First-principles data

formula & space group & method & result \\
\hline
Ni$_2$InGe & P2$_1$/m & r2SCAN & Im ε$_{inter}$ at ħω = 3 eV 13; Im ε$_{inter}$ at ħω = 5 eV 8.6 \\
La$_3$Al$_2$ & P4/mbm & r2SCAN & Im ε$_{inter}$ at ħω = 0.5 eV 72; Im ε$_{inter}$ at ħω = 0.75 eV 65; Im ε$_{inter}$ at ħω = 1 eV 47; Im ε$_{inter}$ at ħω = 1.25 eV 31; Im ε$_{inter}$ at ħω = 1.5 eV 19; Im ε$_{inter}$ at ħω = 2 eV 15 \\
RhAl$_6$ & Cmcm & r2SCAN & Im ε$_{inter}$ at ħω = 3 eV 18; Im ε$_{inter}$ at ħω = 5 eV 7.4 \\
La$_2$Mg$_4$RuPt & Amm2 & r2SCAN & Im ε$_{inter}$ at ħω = 0.5 eV 74; Im ε$_{inter}$ at ħω = 0.75 eV 41; Im ε$_{inter}$ at ħω = 1 eV 32; Im ε$_{inter}$ at ħω = 1.25 eV 22; Im ε$_{inter}$ at ħω = 1.5 eV 19; Im ε$_{inter}$ at ħω = 2 eV 16 \\
Sr$_2$Eu(AsO$_4$)$_2$ & R$\bar{3}$m & r2SCAN & Im ε$_{inter}$ at ħω = 0.5 eV 0.03; Im ε$_{inter}$ at ħω = 0.75 eV 0.02; Im ε$_{inter}$ at ħω = 1 eV 0.02; Im ε$_{inter}$ at ħω = 1.25 eV 0.04; Im ε$_{inter}$ at ħω = 1.5 eV 0.17; Im ε$_{inter}$ at ħω = 2 eV 0.27 \\
iron platinum & Pmma & r2SCAN & Im ε$_{inter}$ at ħω = 0.5 eV 26; Im ε$_{inter}$ at ħω = 0.75 eV 21; Im ε$_{inter}$ at ħω = 1 eV 20; Im ε$_{inter}$ at ħω = 1.25 eV 20; Im ε$_{inter}$ at ħω = 1.5 eV 24; Im ε$_{inter}$ at ħω = 2 eV 28 \\
Ti$_2$IrCu & Cmcm & r2SCAN & Im ε$_{inter}$ at ħω = 0.5 eV 46; Im ε$_{inter}$ at ħω = 0.75 eV 41; Im ε$_{inter}$ at ħω = 1 eV 47; Im ε$_{inter}$ at ħω = 1.25 eV 40; Im ε$_{inter}$ at ħω = 1.5 eV 30; Im ε$_{inter}$ at ħω = 2 eV 18 \\
Sc$_2$PtCu$_2$AuAl$_2$ & P$\bar{4}$m2 & r2SCAN & Im ε$_{inter}$ at ħω = 0.5 eV 32; Im ε$_{inter}$ at ħω = 0.75 eV 11; Im ε$_{inter}$ at ħω = 1 eV 28; Im ε$_{inter}$ at ħω = 1.25 eV 39; Im ε$_{inter}$ at ħω = 1.5 eV 26; Im ε$_{inter}$ at ħω = 2 eV 11 \\
FeRh$_2$Pt & P4/mmm & r2SCAN & Im ε$_{inter}$ at ħω = 3 eV 16; Im ε$_{inter}$ at ħω = 5 eV 5.2 \\
TaPdB & Cmcm & r2SCAN & Im ε$_{inter}$ at ħω = 0.5 eV 31; Im ε$_{inter}$ at ħω = 0.75 eV 28; Im ε$_{inter}$ at ħω = 1 eV 27; Im ε$_{inter}$ at ħω = 1.25 eV 23; Im ε$_{inter}$ at ħω = 1.5 eV 24; Im ε$_{inter}$ at ħω = 2 eV 21 \\
La2NiSn & Pnma & r2SCAN & Im ε$_{inter}$ at ħω = 0.5 eV 35; Im ε$_{inter}$ at ħω = 0.75 eV 33; Im ε$_{inter}$ at ħω = 1 eV 30; Im ε$_{inter}$ at ħω = 1.25 eV 27; Im ε$_{inter}$ at ħω = 1.5 eV 24; Im ε$_{inter}$ at ħω = 2 eV 18 \\
Sr$_3$Al$_2$ & Cmmm & r2SCAN & Im ε$_{inter}$ at ħω = 0.5 eV 31; Im ε$_{inter}$ at ħω = 0.75 eV 32; Im ε$_{inter}$ at ħω = 1 eV 30; Im ε$_{inter}$ at ħω = 1.25 eV 20; Im ε$_{inter}$ at ħω = 1.5 eV 16; Im ε$_{inter}$ at ħω = 2 eV 9.5 \\
Nb$_2$WMn & Fm$\bar{3}$m & r2SCAN & Im ε$_{inter}$ at ħω = 3 eV 17; Im ε$_{inter}$ at ħω = 5 eV 16 \\
La2YCu9 & R-3m & r2SCAN & Im ε$_{inter}$ at ħω = 3 eV 10; Im ε$_{inter}$ at ħω = 5 eV 6.7 \\
TiPd8Sn2 & C2/m & r2SCAN & Im ε$_{inter}$ at ħω = 0.5 eV 99; Im ε$_{inter}$ at ħω = 0.75 eV 61; Im ε$_{inter}$ at ħω = 1 eV 33; Im ε$_{inter}$ at ħω = 1.25 eV 28; Im ε$_{inter}$ at ħω = 1.5 eV 34; Im ε$_{inter}$ at ħω = 2 eV 31 \\
Ba2PdTaO6 & Fm-3m & r2SCAN & Im ε$_{inter}$ at ħω = 0.5 eV 18; Im ε$_{inter}$ at ħω = 0.75 eV 9.8; Im ε$_{inter}$ at ħω = 1 eV 0.50; Im ε$_{inter}$ at ħω = 1.25 eV 0.13; Im ε$_{inter}$ at ħω = 1.5 eV 0.18; Im ε$_{inter}$ at ħω = 2 eV 0.61 \\
IrPtGe$_6$S$_2$ & P$\bar{1}$ & r2SCAN & Im ε$_{inter}$ at ħω = 3 eV 16; Im ε$_{inter}$ at ħω = 5 eV 12 \\
La$_3$Rh$_7$Zn$_2$ & R$\bar{3}$m & r2SCAN & Im ε$_{inter}$ at ħω = 0.5 eV 81; Im ε$_{inter}$ at ħω = 0.75 eV 69; Im ε$_{inter}$ at ħω = 1 eV 60; Im ε$_{inter}$ at ħω = 1.25 eV 51; Im ε$_{inter}$ at ħω = 1.5 eV 38; Im ε$_{inter}$ at ħω = 2 eV 25 \\
Zr$_6$C$_2$NSe$_3$ & C2/m & r2SCAN & Im ε$_{inter}$ at ħω = 0.5 eV 25; Im ε$_{inter}$ at ħω = 0.75 eV 24; Im ε$_{inter}$ at ħω = 1 eV 23; Im ε$_{inter}$ at ħω = 1.25 eV 21; Im ε$_{inter}$ at ħω = 1.5 eV 14; Im ε$_{inter}$ at ħω = 2 eV 8.0 \\
LaPt$_2$Al$_9$ & I4$_1$/amd & r2SCAN & Im ε$_{inter}$ at ħω = 0.5 eV 96; Im ε$_{inter}$ at ħω = 0.75 eV 77; Im ε$_{inter}$ at ħω = 1 eV 63; Im ε$_{inter}$ at ħω = 1.25 eV 48; Im ε$_{inter}$ at ħω = 1.5 eV 37; Im ε$_{inter}$ at ħω = 2 eV 27 \\
RhGa$_2$Sn & Cmcm & r2SCAN & Im ε$_{inter}$ at ħω = 0.5 eV 29; Im ε$_{inter}$ at ħω = 0.75 eV 42; Im ε$_{inter}$ at ħω = 1 eV 45; Im ε$_{inter}$ at ħω = 1.25 eV 37; Im ε$_{inter}$ at ħω = 1.5 eV 35; Im ε$_{inter}$ at ħω = 2 eV 27 \\
Sc2Zr3Ru2 & C2/m & r2SCAN & Im ε$_{inter}$ at ħω = 3 eV 18; Im ε$_{inter}$ at ħω = 5 eV 9.2 \\
vanadium diphosphide & C2/m & r2SCAN & Im ε$_{inter}$ at ħω = 3 eV 20; Im ε$_{inter}$ at ħω = 5 eV 20 \\
Ca$_2$Cu$_3$AuGa$_4$ & P$\bar{4}$m2 & r2SCAN & Im ε$_{inter}$ at ħω = 0.5 eV 95; Im ε$_{inter}$ at ħω = 0.75 eV 49; Im ε$_{inter}$ at ħω = 1 eV 29; Im ε$_{inter}$ at ħω = 1.25 eV 20; Im ε$_{inter}$ at ħω = 1.5 eV 19; Im ε$_{inter}$ at ħω = 2 eV 13 \\